| crystal | space group | case | method | remark | result |
|---|---|---|---|---|---|
| amorphous GaZnO_x (Ga/Zn = 1/2) | - | Ga atom (bonded to 4 O; 3.46 Å from the defect) at an O vacancy (charge 0; the missing O was bonded to 2 Ga and 2 Zn; nearest metals Ga at 1.5 Å, Zn at 1.5 Å, Ga at 1.9 Å, Zn at 2.9 Å and Ga at 3.5 Å) | DFT-r2SCAN | not checked against measurements; a learned potential made the glass; with the core hole its sign may differ | initial-state ΔBE(Ga 1s) vs. the Ga mean in the defect-free film 0.12 eV; initial-state contribution to the Ga 1s binding energy shift, referenced to the same atom with no defect present -0.06 eV |
| clean GaN(10-10) surface | - | etch step CF3I(g) → CF3 (on 1 Ga) + I (on 1 Ga), where the CF3 is held only through its F, with no bond from its C to the surface (CF3I breaking its C-I bond), in-plane cell area of 0.99 nm² | r2SCAN+rVV10 | a far lower form of the product probably exists; charges from the smooth valence density | net Bader charge on the atoms originating from the gas, with the products adsorbed -0.52 e |
| formation of [Hf(C2H2O3)(OH)4]²⁻ and 2 H2O from [Hf(OH)6]²⁻ and C2H4O3 in aqueous solution | - | ligand, in any protonation state: glycolate | ωB97M-V/C-PCM//B3LYP-D4 with no outer waters | not checked against measurements, and ωB97M-V/SMD's mean absolute error on binding constants is 9.3 log units | log_10 K (25 °C) 15.9 |
| amorphous In-Zn oxide (In:Zn = 1:1) | - | In atom (bonded to 6 O; 3.92 Å from the defect) at interstitial H (charge -1; as H on metal; nearest metals In at 1.9 Å, In at 2.0 Å, In at 2.6 Å, In at 3.2 Å and In at 3.5 Å) | HSE06 on r2SCAN geometries | such values missed their lab check, which had only other elements; a learned potential made the glass; usually not the lowest form at this charge; the sign means little, as η is near 1 | indium-115 quadrupolar coupling C_Q -85 MHz |
| reaction cyclo[CCHCHCHCH]* → CHCHCHCHC* on Si-terminated hexagonal MoSi2(10-11) | - | - | r2SCAN+rVV10//rev-vdW-DF2 | the same calculation in rev-vdW-DF2 missed its lab check | activation barrier relative to the adsorbed reactant 1.31 eV |
| interstitial H near the interface of orthorhombic HfO2(100) on amorphous SiO2 | - | 1.9 Å into the amorphous SiO2 from interface 1, bonded to 1 O at charge +1, bonded to 1 Si at charge -1, Fermi level at the VBM of orthorhombic HfO2, against H2 molecules | HISS | one site in one model; its depth differs with its charge; not checked against measurements | formation energy, charge state -1 4.97 eV |
| cubic tantalum(IV) carbide | - | Nb at the Ta position (Nb_Ta) | DFT-PBEsol | not checked against measurements | defect relaxation volume 0.2 Å³; strain derivative of the formation energy under tensile biaxial strain in the (001) plane -6 meV/%; dE_f/dε (uniaxial stress ∥ [100], tensile ε > 0) -3 meV/% |
| interstitial In impurity in hydrogenated silicon carbonitride dielectric (amorphous SiCN:H, [H] = 21 at.%) | - | average of the lowest-energy sites of the cells | DFT-r2SCAN | not checked against measurements; the glass is a bond-switching model; the guest binds to a flaw of the glass in some cells | (3+/+) charge transition level above the VBM 0.17 eV |
| attack of OH⁻, accompanied by N(CH3)4⁺, that cleaves the Si–Ge bond of SiH(GeH3)2-GeH3 (a molecular model of SiGe) in water | - | associative reaction path, 1 M etchant as a preformed complex, 3 added explicit waters | ωB97M-V/SMD//B3LYP-D4 | this method missed its lab check; ωB97M-V's barriers for Ge and SiGe are far above those from measured etch rates | largest free energy barrier at 25 °C measured from the reactants or any preceding minimum 47.1 kJ/mol; log10 of the pseudo-first-order Eyring rate constant per bond in s⁻¹ at 25 °C and 1 mol/L preassociated etchant 4.5 |
| reaction Ru(chd)(CO)3* → Ru(chd)(CO)2* + CO* on Ru(10-15) precovered with 5.9 CO per nm² | - | 1.69 nm² cell, chd: 1,3-cyclohexadiene | rev-vdW-DF2 | - | transition-state Ru–C bond length for the bond being broken 2.73 angstrom; imaginary frequency of the transition state (magnitude, rigid slab) 84 cm^-1; net charge on the adsorbate at the saddle point (Bader partitioning) -0.98 e; ΔE_ZPE‡ for the forward reaction -0.03 eV |
| OH⁻ attack on a SiF3-OSi(OH)3 cluster representing SiO2 with Si–O bond rupture in aqueous medium | - | with 2 extra explicit water molecules and 1 M etchant, via an associative route | LC-ωPBE-D3(BJ)/SMD//B3LYP-D4 | this method missed its lab check; the change with temperature is unreliable | per-bond log10 TST rate (rate in s⁻¹) for 1 M etchant at T = 80 °C 2.2 |
| monoclinic gallia | - | S at the O position (S_O), threefold-coordinated O site with two octahedral Ga neighbors, charge state +2, S relaxed off-site, no free-carrier scattering, 1×10²⁰ defects/cm³ | PBEsol (partly with r2SCAN force constants) + T-matrix and Boltzmann transport | the same calculation in r2SCAN missed its lab check on dopants that give free carriers; the defect's scattering is probably a little low; the longest shear waves are probably too slow | defect contribution to the mean phonon scattering rate at 1 THz 0.98 ns⁻¹ |
| bare Cu(100) | - | ordered monolayer of the amine C10H6F17N (R-NH2 → RNH2*, R = 1H,1H,2H,2H-perfluorodecyl), 2.63 molecules per nm², 1 per cell | optB88-vdW on rev-vdW-DF2 geometries | not checked against measurements | monolayer formation energy per molecule from the uncoated substrate and the vapor (negative values favorable) -1.96 eV |
| HfO2 | Pca21 | Al on Hf's site next to a vacancy of O, charge +2, spin 1/2, on the O site with 4 Hf at a mean 2.18 Å, about C1 symmetry, nucleus: O with 1 Al at 1.93 Å and 2 Hf at 2.32 to 2.50 Å, with the most spin | DFT-HSE06 | the electron may be partly the host's own | smallest-magnitude principal value of the ¹⁷O hyperfine tensor 67.0 MHz; principal component of A(¹⁷O) with the second-largest magnitude 67.9 MHz; ¹⁷O A-tensor eigenvalue of largest magnitude -278 MHz; core correction A_1c to the ¹⁷O Fermi-contact hyperfine coupling 99.1 MHz |
| β-phase Si3N4 (0001) surface with areal densities of 6.0 NH2/nm² and 6.0 NH/nm² | - | band of the Hf-N stretch of NH2 bonded to Hf (mixed with the motion of the slab's own bonds; one mode per cell) at the reacting site after the step N-H* + N-Hf(NH2)3* → (N)2Hf(NH2)2* + NH3 (earlier: HfCl4 binds at N-H and loses Cl as HCl, then NH3 replaces the grafted group's Cl with NH2, releasing HCl (three times)), simulation cell of 1.5 nm² | r2SCAN+rVV10 | the product may have lower forms | bond length averaged over the stretching bonds 2.069 angstrom; longitudinal interatomic force constant (Cartesian IFC) of the bond 15.8 eV/Å² |
| amorphous Ga-Zn oxide (Ga:Zn = 1:1) | - | Zn atom (with a share of the trapped electrons; neighbours O at 1.95 and 2.10 Å; nearest metal Zn at 2.48 Å; 1.43 Å from the defect) at an O vacancy (charge 0; the missing O was bonded to 1 Ga and 3 Zn; nearest metals Zn at 1.4 Å, Zn at 1.8 Å, Zn at 2.1 Å, Ga at 2.2 Å and Ga at 3.5 Å) | LAK on r2SCAN geometries | such values missed their lab check; a learned potential made the glass; the sign means little, as η is near 1 | ⁶⁷Zn C_Q 30.6 MHz; EFG asymmetry parameter η 0.99 |